r2SCAN+U shifted to the HSE06 gap gives CaMnB2O5 (space group P21/c) a photon energy at which the direct absorption coefficient reaches 1 μm⁻¹ of 5.63 eV, a calculated onset–gap separation (E_onset − E_gap) of 0.71 eV, a photon energy at which the direct absorption coefficient reaches 10 μm⁻¹ of 6.60 eV, a 589 nm absorption coefficient due to k-conserving transitions of 0.00 per μm and an ideal solar conversion efficiency of a 0.5 micron thick PV cell without phonon-assisted absorption of 0.0 %.

DFT (r2SCAN) gives CoMo₅V₆ (space group #71) an electronic density of states at the Fermi level N(EF) of 0.60 per eV per atom.

hybrid DFT (HSE06) gives Ca₂CrO₄ (space group #33) a maximum absolute local magnetic moment on Cr (atomic-sphere integration) of 1.56 μ_B.

DFT (r2SCAN) predicts that Ca₈GaPt₂ (space group #12) has an ε2^inter(0.5 eV) of 52, an ε2^inter(0.75 eV) of 37, an ε2^inter(1 eV) of 33, an ε2^inter(1.25 eV) of 26, an ε2^inter(1.5 eV) of 21 and an ε2^inter(2 eV) of 10.

r2SCAN+U predicts that Cl₆Li₂NaPu (space group #146) has an electric field gradient (EFG) Vzz at sodium nuclei of 0.193 ×10²¹ V/m², a Na-site field-gradient asymmetry parameter of 0.03, a Na quadrupolar coupling magnitude of 0.485 MHz and a highest nuclear quadrupole resonance frequency of sodium of 0.243 MHz.

DFT (r2SCAN) gives Au₂Ga₂Mg (space group #194) a lightness in the CIE L*a*b* color space of 87, a CIELAB red-green coordinate a* of 3, a CIELAB b* of 3 and a CIELAB chroma of 4.

DFT (r2SCAN) predicts that B₂BaLaO₆ (space group #148) has a volume dependence of the magnetic moment, ∂ln m/∂ln V of 0.14 and a bulk modulus B of 71.6 GPa.

r2SCAN+U gives CsF₆FeGa (space group #74) an effective mass of electrons along the crystallographic b axis of 0.50 m_e, an electron effective mass along c of 0.52 m_e and an electron effective mass along a of 0.56 m_e.